Within DFT (PBEsol), Mg-for-Al substitution at the (101)[010] symmetric tilt grain boundary in the θ phase CuAl₂ (areal solute density 1/0.92 nm⁻²) (remark: not checked against measurements; a lower structure of the clean boundary exists) is found to have an energy change on moving the solute from a substitutional site in bulk CuAl₂ to the most stable segregation site of -0.27 eV.

Cu substituting for Al at the coincidence interface of Al-terminated θ-CuAl2(001) with O-terminated α-quartz SiO2(0001) (one antisite atom per 1.08 nm², matched at 3:5 surface cells, rotated by 15°, SiO2 strained by 3.5% and -0.4%) was studied in RPBE (remark: not checked against measurements; an idealized interface, with no sites tried inside the SiO2; the partner has distorted; a lower structure may exist), where its energy change on moving the solute from a substitutional site in bulk CuAl₂ to the most stable segregation site equals -0.48 eV.